crystal  symmetry  case  theory  remark  result
alpha-quartz SiO2  P3221  Hf on Si's site next to Zr on Si's site, in its lowest form at each charge  DD-r2SCAN  depends on the cell's size; not checked against measurements  relaxation volume (charge +1, Fermi level at the valence band top) 19.9 Å³; relaxation volume (charge +1, Fermi level at the conduction band bottom) 40.6 Å³
amorphous In-Zn oxide (In:Zn = 2:1)  -  O atom (bonded to 3 In and 1 Zn; 3.35 Å from the defect) at an O vacancy (charge +2; the missing O was bonded to 2 In and 1 Zn; nearest metals In at 2.4 Å, Zn at 2.6 Å, In at 2.8 Å, In at 3.0 Å and In at 3.1 Å)  LAK on r2SCAN geometries  such values missed their lab check; a learned potential made the glass; the sign means little, as η is near 1  quadrupole coupling C_Q of ¹⁷O 3.38 MHz
amorphous In-Ga-Zn oxide (In:Ga:Zn = 2:1:1)  -  O atom (bonded to 1 In, 1 Ga and 1 Zn; 2.79 Å from the defect) at interstitial H (charge -1; as H on metal; nearest metals Ga at 1.6 Å, In at 2.6 Å, Ga at 2.7 Å, Zn at 2.7 Å and Ga at 2.8 Å)  DFT-r2SCAN  not checked against measurements; a learned potential made the glass; usually not the lowest form at this charge; without the cell's charged background, about 0.2 eV higher per unit of positive charge; with the core hole its sign may differ  initial-state O 1s binding-energy shift (relative to its element's mean in the defect-free film) -0.31 eV; initial-state O 1s binding-energy shift (relative to the same atom without the defect) -0.22 eV
substitutional Ru on the Si site at the coherent C54 TiSi$_{2}$(001)/O-terminated α-quartz SiO$_{2}$(0001) interface  -  lowest-energy configuration, one solute atom per 0.59 nm² of interface, 1:1 surface-cell coincidence, in-plane rotation of 0.1°, in-plane strains of -2.9% and -3.4% in SiO$_{2}$, a the shortest and c the longest lattice vector  DFT-r2SCAN  an idealized interface, with no sites tried inside the SiO2  shortest Ru-Si distance from the solute 2.27 Å; shortest Ru-Ti distance from the solute 2.52 Å; Bader charge of the Ru solute -1.08 e; Voronoi volume of the Ru solute 14.6 Å³
Rh atom occupying an Ta site in amorphous Ta$_{50}$N$_{32}$O$_{18}$  -  sample mean, one value per site  DFT-r2SCAN  not checked against measurements; a learned potential made the glass; only 1 site gave a value; sites were chosen for an easy hop of the host's atom  activation energy of the vacancy hop relative to Ta's own (barrier difference less binding) 0.59 eV
(211)-oriented CuBe surface  No. 221  16.4 Å slab relaxed with 1×1 in-plane periodicity, cleavage between atomic layers 1.09 Å apart, Cu and Be exposed on both faces, at the outermost Cu site  DFT-r2SCAN  -  outward displacement from the bulk site -0.16 Å; lateral displacement from the bulk site 0.07 Å; Bader charge -1.32 e; shortest Cu-Be distance 2.217 Å
amorphous 1:2:1 indium-gallium-zinc oxide  -  O atom (neighbours Ga at 1.75 Å (which has 3 O), Zn at 1.98 Å (4 O), In at 2.25 Å (6 O); 3.41 Å from the defect) at an O vacancy (charge +2; the missing O was bonded to 2 In and 1 Ga; nearest metals Ga at 2.4 Å, In at 2.4 Å, In at 2.4 Å, Zn at 3.0 Å and In at 3.6 Å), convolved with a 1 eV broadening function, energies calibrated on the observed peak of ZnO  r2SCAN with half a core hole  not checked against measurements; a learned potential made the glass  peak cross-section of the O K-edge absorption (1st of 4 peaks) 1.09 Mb; peak cross-section of the O K-edge absorption (2nd of 4 peaks) 0.93 Mb; peak cross-section of the O K-edge absorption (3rd of 4 peaks) 0.85 Mb; peak cross-section of the O K-edge absorption (4th of 4 peaks) 0.43 Mb
wurtzite AlN  -  boron dopant on an aluminum site next to a carbon dopant on a nitrogen site ($\mathrm{B_{Al}}$–$\mathrm{C_{N}}$), q = +2, S = 1/2, approximate Cs symmetry  PBEsol on HSE06 geometries  -  net spin on all the Al atoms 0.16 electrons; net spin on all the B atoms 0.00 electrons; net spin on all the C atoms 0.57 electrons; net spin on all the N atoms 0.28 electrons
the gas-phase ligand exchange RhCl3 + Si(CH3)3(N(CH3)2) → Rh(N(CH3)2)Cl2 + SiCl(CH3)3  -  -  ωB97X-D3(BJ)  a ground state's spin is unsure  Rh-Cl distance (reacting bond in the first reactant) 2.16 Å; Rh-Cl Mayer bond order (reacting bond in the first reactant) 1.09; Hirshfeld charge on the Rh in the first reactant 0.47 e
wurtzite GaN  No. 186  sulfur dopant on a nitrogen site next to a gallium monovacancy ($\mathrm{S_{N}}$–$\mathrm{V_{Ga}}$), charge +1, spin 3/2, about C3v symmetry, nucleus: Ga with 4 N at 1.94 to 1.98 Å, 4.95 Å from the atom with the most spin  DD-PBE0 on HSE06 geometries  the ground state is unsure  quadrupole coupling eQVzz/h of ⁶⁹Ga 8.96 MHz; net spin on the atom (in its Voronoi cell) 0.000 electrons
bare monoclinic HfO2(001)  -  surface Hf atom (bonded to 5 O, and to N of the adsorbate; 0.8 Å below the adsorbate-free surface's top heavy atom) beside intact adsorbed N2H4, coverage 0.95 per nm²  r2SCAN+rVV10  the surface is metastable, as it has a lower form  shortest bond length Hf-O 1.97 Å; longest bond length Hf-O 2.42 Å; bond length Hf-N (to the adsorbate) 2.34 Å
amorphous gallium zinc oxide with an atomic Ga:Zn ratio of 1:1  -  Zn atom (bonded to 5 O at 1.86 to 2.35 Å), pristine, quenched model 8  r2SCAN with semicore states  such values missed their lab check; a learned potential made the glass  quadrupole coupling C_Q of ⁶⁷Zn -32.6 MHz
O$_{3}$ adsorbed on Ru(10$\bar{1}$5) with a precoverage of 5.9 C$_{2}$H$_{5}$ nm⁻²  -  slab area 1.35 × 10⁻¹⁴ cm² per cell  r2SCAN+rVV10//rev-vdW-DF2  the same calculation in rev-vdW-DF2 missed its lab check on clean surfaces; includes a transfer of charge that depends on the cell, and is probably overstated; an adsorbed state may be short-lived; only a state on top of the layer, and a chemisorbed one may have been missed; it may split as it lands; the layer has a lower arrangement that the search missed; the search may have missed a lower arrangement of the layer  adsorption energy (negative if bound) -1.08 eV
hydroxylated wurtzite ZnO(0001), with 5.6 bridging OH per nm²  -  surface Zn atom (bonded to 4 O; 1.3 Å below the adsorbate-free surface's top heavy atom; one of 2 alike) beside the adsorbed product of the step OH* + H2S → SH* + H2O, coverage 0.92 per nm²  HSE06 ΔSCF on r2SCAN+rVV10 geometries  its lab check passed, but had no case like this; the slab has an unscreened polarization field; the slab's own field lowers the top's lines by roughly 0.2 eV against the substrate's; its calibration, in a metal, may not carry over; the product may have lower forms  core-level Zn 2p3/2 binding energy (from the vacuum level of the adsorbate-free surface, calibrated to one measured line) 1024.78 eV
hydrogen-passivated Si(100)-2×1 surface with one hydrogen atom on each dimer atom  -  etch step (*Si)2(*SiH)Si• + CHF3(g) → (*Si)2(*SiH)SiF + CHF2(g) (the dangling bond taking F from CHF3), simulation box with 1.18 nm² in-plane area  RPBE//r2SCAN+rVV10  not checked against measurements  adsorption energy before reaction (negative if bound) 0.16 eV; reaction energy (from the separated reactants to the separated products) -0.32 eV; reaction energy (from the separated reactants to the adsorbed products, before desorption) -0.14 eV; desorption energy of the gaseous product -0.17 eV
interstitial Al in amorphous GeSe  -  mean of per-cell minimum-energy sites  PBEsol on r2SCAN geometries  not checked against measurements; a learned potential made the glass  transition level above valence band (+3/+1) 0.02 eV